Simulation summary

Compound & Space group & System & Functional & Result \\
\hline
Bi2Sb2S3Te3 & R-3m & +4.5% shear strain between [1-100] and [0001] & rVV10 & ΔE vs. the undeformed cell 4.843 meV atom⁻¹; τ_shear 1.165 GPa \\
Sc4TiO8 & C2/m, #12 & under biaxial strain of +1.5% in the (010) plane, other dimensions fixed & r²SCAN & ΔE vs. the undeformed cell 5.094 meV atom⁻¹; mean in-plane stress (negative in compression) 4.351 GPa \\
zinc-blende GaN & F-43m & +0.75% uniaxial strain along [111] & TM & ΔE vs. the undeformed cell 0.785 meV atom⁻¹; σ (uniaxial, tension positive) 3.149 GPa \\
Sr2CuInO3S & P4/nmm, #129 & -0.8% (001) biaxial strain & r²SCAN & ΔE vs. the undeformed cell 1.247 meV atom⁻¹; mean in-plane stress (negative in compression) -1.551 GPa \\
tetragonal yttrium disilicide & - & +0.5% (001) biaxial strain & PET-OMat-S (machine-learned potential) & ΔE vs. the undeformed cell 0.261 meV atom⁻¹; mean in-plane stress (negative in compression) 0.415 GPa \\
MoSTe & R3m, #160 & +1% (0001) biaxial strain & PET-OMAD-S+D3(BJ) (machine-learned potential) & ΔE vs. the undeformed cell 3.036 meV atom⁻¹; mean in-plane stress (negative in compression) 2.609 GPa \\
zinc-blende InSb & F-43m & +1.2% uniaxial strain along [110] & GAM & ΔE vs. the undeformed cell 0.693 meV atom⁻¹; σ (uniaxial, tension positive) 0.542 GPa \\
Al4PAs2Sb & I-42m, #121 & +3% strain along [100], no Poisson relaxation & r²SCAN & ΔE vs. the undeformed cell 7.399 meV atom⁻¹; σ (uniaxial, tension positive) 3.308 GPa \\
wurtzite zinc monoselenide & - & +2% uniaxial strain parallel to [1-100] & Stillinger-Weber (force field) & ΔE vs. the undeformed cell 2.151 meV atom⁻¹; σ (uniaxial, tension positive) 1.586 GPa \\
SnPbGe3Si3 & Pm, #6 & -1% (001) biaxial strain & HSE06 & ΔE vs. the undeformed cell 2.442 meV atom⁻¹; mean in-plane stress (negative in compression) -1.585 GPa \\
GaAl2P3 & I-4m2, #119 & +2.4% uniaxial strain parallel to [001] & MACE-MPA-0+D3(BJ) (machine-learned potential) & ΔE vs. the undeformed cell 2.680 meV atom⁻¹; σ (uniaxial, tension positive) 1.852 GPa \\
Si2CSn & Fmm2, #42 & -3% (010) biaxial strain & PBEsol & ΔE vs. the undeformed cell 22.82 meV atom⁻¹; mean in-plane stress (negative in compression) -6.793 GPa \\
15R-carborundum & - & +1.6% (11-20) biaxial strain & PBEsol & ΔE vs. the undeformed cell 8.883 meV atom⁻¹; mean in-plane stress (negative in compression) 8.422 GPa \\
BiRhI6 & C2, #5 & -2.25% uniaxial strain parallel to [100] & rVV10 & ΔE vs. the undeformed cell 1.393 meV atom⁻¹; σ (uniaxial, tension positive) -0.518 GPa \\
marcasite-type FeSe2 & Pnnm & +3% biaxial strain in the (010) plane & PBEsol & ΔE vs. the undeformed cell 27.29 meV atom⁻¹; mean in-plane stress (negative in compression) 8.694 GPa \\
Ag2Al2SSe3 & C2, #5 & +3.6% uniaxial strain parallel to [100] & PBEsol & ΔE vs. the undeformed cell 4.239 meV atom⁻¹; σ (uniaxial, tension positive) 1.697 GPa \\
YBiO2I2 & P4mm, #99 & +1% (001) biaxial strain & rVV10 & ΔE vs. the undeformed cell 1.957 meV atom⁻¹; mean in-plane stress (negative in compression) 1.250 GPa \\
2H-elemental silicon & - & +1.5% (10-10) biaxial strain & PET-OMAD-S (machine-learned potential) & ΔE vs. the undeformed cell 5.050 meV atom⁻¹; mean in-plane stress (negative in compression) 2.661 GPa \\
GaAl3N4 & P-43m, #215 & +1.5% (111) biaxial strain & r2SCAN-L & ΔE vs. the undeformed cell 6.796 meV atom⁻¹; mean in-plane stress (negative in compression) 7.050 GPa \\
zinc blende boron monophosphide & - & strained +1.5% in shear between [001] and [110] & PBEsol & ΔE vs. the undeformed cell 1.521 meV atom⁻¹; τ_shear 2.822 GPa \\
alpha-germanium(II) telluride & - & -0.8% (10-10) biaxial strain & mBEEF & ΔE vs. the undeformed cell 0.483 meV atom⁻¹; mean in-plane stress (negative in compression) -0.619 GPa \\
Cs2YbCl4 & I4/mmm & +1.5% biaxial strain in the (001) plane, other dimensions held & r²SCAN & ΔE vs. the undeformed cell 2.545 meV atom⁻¹; mean in-plane stress (negative in compression) 0.727 GPa \\
RbReCl6 & R-3 & +1% biaxial strain in the (10-10) plane & SevenNet-0 (machine-learned potential) & ΔE vs. the undeformed cell 0.216 meV atom⁻¹; mean in-plane stress (negative in compression) 0.110 GPa \\
Al6PAs2Sb3 & P3m1 & -0.75% biaxial strain in the (0001) plane & PET-OMat-S (machine-learned potential) & ΔE vs. the undeformed cell 1.174 meV atom⁻¹; mean in-plane stress (negative in compression) -0.955 GPa \\
Sc2O2Se & P-3m1, #164 & -3% uniaxial strain parallel to [0001] & SevenNet-l3i5 (machine-learned potential) & ΔE vs. the undeformed cell 5.840 meV atom⁻¹; σ (uniaxial, tension positive) -4.146 GPa \\
KRbLaYTe4 & P2/m, #10 & -0.8% (001) biaxial strain & PET-OMat-S (machine-learned potential) & ΔE vs. the undeformed cell 0.783 meV atom⁻¹; mean in-plane stress (negative in compression) -0.402 GPa \\
mohite (dicopper tin trisulfide) & - & -0.5% uniaxial strain parallel to [001] & r²SCAN & ΔE vs. the undeformed cell 0.128 meV atom⁻¹; σ (uniaxial, tension positive) -0.406 GPa \\
barium aluminum tantalate (Ba2AlTaO6) & Fm-3m, #225 & +1.5% strain along [001], no Poisson relaxation & r²SCAN & ΔE vs. the undeformed cell 1.977 meV atom⁻¹; σ (uniaxial, tension positive) 3.699 GPa \\
HgGa4P4Se & R3m, #160 & +1.5% (0001) biaxial strain & r2SCAN+D3(BJ) & ΔE vs. the undeformed cell 5.089 meV atom⁻¹; mean in-plane stress (negative in compression) 2.467 GPa \\
BaMgOPo & P6_3mc, #186 & +2% (0001) biaxial strain & LDA & ΔE vs. the undeformed cell 6.336 meV atom⁻¹; mean in-plane stress (negative in compression) 1.831 GPa \\
3R-WS2 & R3m & -2.4% uniaxial strain along [1-100] & rVV10 & ΔE vs. the undeformed cell 7.368 meV atom⁻¹; σ (uniaxial, tension positive) -5.363 GPa \\
wurtzite zinc(II) sulfide & P6_3mc, #186 & strained +2.25% in shear between [1-100] and [0001] & PET-OMat-S+D3(BJ) (machine-learned potential) & ΔE vs. the undeformed cell 0.864 meV atom⁻¹; τ_shear 0.632 GPa \\